* LuSc2Se6 (space group P-3m1): r²SCAN+rVV10 theoretical density 5.25 g/cm^3, E_hull (compound itself excluded from the hull) 196 meV/atom, cohesive energy 4.73 eV/atom, DOS at the Fermi level 0.27 per eV per atom
* (NO)(PF6) (space group P1): r²SCAN+rVV10 theoretical density 2.85 g/cm^3, E_hull (compound itself excluded from the hull) -46 meV/atom, cohesive energy 3.98 eV/atom